LaY2Ni4Al2 [C2/m] was studied in r2SCAN, where its absorption of a small sphere in water (400 to 700 nm) equals 19 μm²/μm³ and its absorption of a small sphere in water (700 to 1350 nm) equals 5.6 μm²/μm³.
Within r2SCAN, MnIrGe2 [P21, monoclinic] is found to have a states at Fermi level with spin-orbit coupling of 0.42 per eV per atom.
Zr4PdPt [Cmmm, orthorhombic] was studied in r2SCAN, where its states at Fermi level with spin-orbit coupling equals 0.49 per eV per atom.
Nb9MoO25 [C2, monoclinic] was studied in r2SCAN+U, where its volume equals 13.8 Å³/atom.